Simulation summary

Compound  Case  Theory  Remark  Result
a-Si<sub>3</sub>N<sub>4</sub> surface (4.3 NH<sub>2</sub> nm⁻², 4.3 NH nm⁻²)  band of the bend of NH bonded to two Si (the lower in wavenumber of 2 such; one mode per cell) at the reacting site before the step N-H* + Hf(NMe2)4 → N-Hf(NMe2)3* + HNMe2, supercell cross-section 1.2 nm²  PBEsol  not checked against measurements; one small patch, and a learned potential made the glass; rough, from few k-points  in-plane infrared intensity I<sub>x</sub> + I<sub>y</sub> per cell 130 km/mol
Si(100)-(2×1) with 0.5 ML NH<sub>2</sub> and 0.5 ML H (one of each on every dimer, NH<sub>2</sub> all on one side of the row)  band of the antisymmetric N-H stretch of NH2 bonded to Si (2 modes per cell) at the reacting site before the step N-H* + Hf(NEtMe)4 → N-Hf(NEtMe)3* + HNEtMe, supercell cross-section 1.2 nm²  rev-vdW-DF2  not checked against measurements  integrated IR absorption intensity per cell, polarised along the surface normal 1.8 km/mol
α-cristobalite SiO<sub>2</sub>(101) slab bearing 4.9 single silanols (≡Si-OH) per square nanometer of surface  band of the antisymmetric Si-C stretch of CH3 bonded to Si (mixed with the motion of the slab's own bonds; rock of CH3 bonded to Si; 2 modes per cell) at the reacting site before the step O-SiMe3* + AlMe3 → O-AlMe2* + SiMe4 (earlier: SiMe3(NMe2) binds at O-H and loses NMe2 as HNMe2), supercell cross-section 1.6 nm²  rev-vdW-DF2  not checked against measurements; less sure, as it couples to atoms that were held  integrated IR absorption intensity per cell, polarised along the surface normal 0.1 km/mol
hydroxylated monoclinic HfO2(-111), with 2.3 terminal OH and 2.3 bridging OH per nm²  band of the bend of OH bonded to two Hf (the lower in wavenumber of 2 such; 3 modes per cell) at the reacting site before the step O-H* + TaCl5 → O-TaCl4* + HCl, 1.3 nm² cell  PBEsol  not checked against measurements; rough, from few k-points  in-plane infrared intensity I<sub>x</sub> + I<sub>y</sub> per cell 400 km/mol
hydroxylated hexagonal La<sub>2</sub>O<sub>3</sub>(0001) with 10.0 × 10¹⁴ OH per cm²  band of the O-H stretch of OH bonded to three La (the higher in wavenumber of 2 such; one mode per cell) at the reacting site before the step O-H* + O-HfCl3* → (O)2HfCl2* + HCl (earlier: HfCl4 binds at O-H and loses Cl as HCl), supercell cross-section 1.2 nm²  PBEsol  not checked against measurements; one of several forms of this termination; rough, from few k-points  in-plane infrared intensity I<sub>x</sub> + I<sub>y</sub> per cell 0.0 km/mol
hydroxylated (001) face of monoclinic-phase ZrO<sub>2</sub> with bridge-bonded OH at an areal density of 7.5 nm⁻²  band of the bend of OH bonded to two Zr (the 3rd highest in wavenumber of 4 such; 3 modes per cell) at the reacting site after the step O-H* + MoO2Cl2 → O-MoO2Cl* + HCl, supercell cross-section 1.1 nm²  rev-vdW-DF2  not checked against measurements; the product may have lower forms  integrated IR absorption intensity per cell, polarised along the surface normal 23 km/mol
(10-10) surface of AlN with one NH<sub>2</sub> group bonded to each outermost aluminum and one hydrogen atom to each outermost nitrogen  band of the Si-N stretch of NH bonded to Al and Si (mixed with the skeletal bend at Si bonded to three C and N; one mode per cell) at the reacting site after the step N-H* + SiMe3(NMe2) → N-SiMe3* + HNMe2, supercell cross-section 0.9 nm²  PBEsol  not checked against measurements; the product may have lower forms; rough, from few k-points  in-plane infrared intensity I<sub>x</sub> + I<sub>y</sub> per cell 5.9 km/mol
otherwise clean Si0.75Ge0.25(001)-2×1  band of the bend of SiH bonded to three Si (2 modes per cell) at the reacting site before the step Cl* + H* → HCl(g) (at neighbouring atoms of two dimers in one row (Si-Cl and Si-H)), 2.4 nm² cell  r2SCAN+rVV10  not checked against measurements  integrated IR absorption intensity per cell, polarised along the surface normal 0.0 km/mol
bare (111)-oriented Al  band of the antisymmetric N-C stretch of CH3 bonded to N (mixed with the rock of CH3 bonded to N; the lower in wavenumber of 2 such; one mode per cell) at the reacting site before the step SiMe3* → SiMe2* + Me* (earlier: SiMe3(NMe2) dissociates at its bond to NMe2), supercell cross-section 1.1 nm²  r2SCAN+rVV10  not checked against measurements  integrated IR absorption intensity per cell, polarised along the surface normal 0.0 km/mol
TiN(111), with a full layer of NH in the places of the next N  band of the N-H stretch of NH bonded to three Ti (12 modes per cell), 0.9 nm² cell  rev-vdW-DF2  not checked against measurements; an idealized termination  integrated IR absorption intensity per cell, polarised along the surface normal 0.2 km/mol
bare (110)-oriented W  band of the bend of CH bonded to two C and W (mixed with the bend of CH bonded to two C and three W; C-C stretch of CH bonded to two C and W; the higher in wavenumber of 2 such; one mode per cell) at the reacting site after the step RuCp2 → Ru(C5H5)* + C5H5*, supercell cross-section 1.1 nm²  PBEsol  not checked against measurements; the product may have lower forms  integrated IR absorption intensity per cell, polarised along the surface normal 0.2 km/mol
bare (111)-oriented Ir  band of the symmetric Ir-O stretch of O bonded to three Ir (one mode per cell) at the reacting site after the step RuO4 → RuO3* + O*, supercell cross-section 1.0 nm²  PBEsol  not checked against measurements; the product may have lower forms  integrated IR absorption intensity per cell, polarised along the surface normal 1.6 km/mol
bare (0001)-oriented Ru  band of the symmetric Ru-C stretch of CH2 bonded to three Ru (one mode per cell) at the reacting site after the step Me* → CH2* + H* (earlier: Me is adsorbed alone), supercell cross-section 1.0 nm²  r2SCAN+rVV10  not checked against measurements; the product may have lower forms  integrated IR absorption intensity per cell, polarised along the surface normal 0.0 km/mol
hydroxylated α-Al2O3(0001), with 15.3 bridging OH per nm²  band of the O-H stretch of hydrogen-bonded OH bonded to two Al and Hf (the higher in wavenumber of 2 such; one mode per cell) at the reacting site after the step O-H* + Hf(OMe)4 → O-Hf(OMe)3* + MeOH, 1.4 nm² cell  PBEsol  not checked against measurements; the product may have lower forms  integrated IR absorption intensity per cell, polarised along the surface normal 1.6 km/mol
H-covered Ge(111)  band of the symmetric As-H stretch of AsH2 bonded to Ge (one mode per cell) at the reacting site after the step AsH3(g) + H* → AsH2* + H2(g) (at a surface Ge atom), 1.2 nm² cell  r2SCAN+rVV10  not checked against measurements; the product may have lower forms  integrated IR absorption intensity per cell, polarised along the surface normal 2.2 km/mol
GaN(10-10), with one NH2 on each top Ga and one H on each top N  band of the antisymmetric Ga-N stretch of NH bonded to three Ga (mixed with the Ga-N stretch of NH2 bonded to Ga; 11 modes per cell), 1.0 nm² cell  PBEsol  not checked against measurements; less sure, as it couples to atoms that were held; rough, from few k-points  in-plane infrared intensity I<sub>x</sub> + I<sub>y</sub> per cell 750 km/mol
bare (111)-oriented Rh  band of the antisymmetric deformation of CH3 bonded to two Rh (the lower in wavenumber of 2 such; one mode per cell) at the reacting site before the step Me* + H* → CH4 (earlier: CH4 dissociates at a bond to H), supercell cross-section 1.0 nm²  rev-vdW-DF2  not checked against measurements  integrated IR absorption intensity per cell, polarised along the surface normal 0.0 km/mol
amorphous InGaZnO<sub>4</sub> surface model (OH coverage = 6.9 nm⁻²)  band of the O-H stretch of OH bonded to Ga and In (one mode per cell) at the reacting site before the step O-H* + Si2Cl6 → O-Si(SiCl3)Cl2* + HCl (SiCl3 = trichlorosilyl), supercell cross-section 1.2 nm²  PBEsol  not checked against measurements; one small patch, and a learned potential made the glass  integrated IR absorption intensity per cell, polarised along the surface normal 12 km/mol
bare (111)-oriented Cu  band of the antisymmetric Si-C stretch of CH3 bonded to Si (mixed with the rock of CH3 bonded to Si; 2 modes per cell) at the reacting site after the step SiMe3(NMe2) → SiMe3* + NMe2*, supercell cross-section 0.9 nm²  PBEsol  not checked against measurements; the product may have lower forms  integrated IR absorption intensity per cell, polarised along the surface normal 0.0 km/mol
bare (110)-oriented Mo  band of the Pt-C stretch of CH3 bonded to Pt (mixed with the Pt-C stretch of CH3 bonded to two Mo and Pt; one mode per cell) at the reacting site after the step Pt(MeCp)Me3 → Pt(MeCp)Me2* + Me*, supercell cross-section 1.1 nm²  PBEsol  not checked against measurements; other bonds also changed, which the equation doesn't show; the product may have lower forms  integrated IR absorption intensity per cell, polarised along the surface normal 2.0 km/mol
bare InAs(110) surface with no adsorbates  band of the torsion of CH3 bonded to N (mixed with the In-N stretch of N bonded to two C and In; skeletal bend at N bonded to two C and In; one mode per cell) at the reacting site after the step SiMe3(NMe2) → SiMe3* + NMe2*, supercell cross-section 1.6 nm²  PBEsol  not checked against measurements; the product may have lower forms; rough, from few k-points  in-plane infrared intensity I<sub>x</sub> + I<sub>y</sub> per cell 6.5 km/mol